Calculated properties

compound  space group  case  method  remark  C$_Q$(⁹¹Zr) [MHz]
monoclinic zirconia  P2$_1$/c, #14  chlorine substituting for oxygen, charge 0, spin 1/2, on the O site with 3 Zr at a mean 2.09 Å, about C1 symmetry, nucleus: Zr with 7 O at 2.06 to 2.30 Å, 3.3 Å from the atom with the most spin  DD-PBE0 on HSE06 geometries  not checked against measurements  -20.7
HZO (HfZrO$_4$)  Pc, #7  fluorine substituting for oxygen, polar orthorhombic phase, Hf and Zr in alternate (001) planes, charge 0, spin 1/2, on the O site with 1 Hf and 2 Zr at a mean 2.11 Å, about C1 symmetry, nucleus: Zr with 7 O at 2.07 to 2.22 Å, 3.33 Å from the atom with the most spin  r²SCAN on HSE06 geometries  not checked against measurements  13.6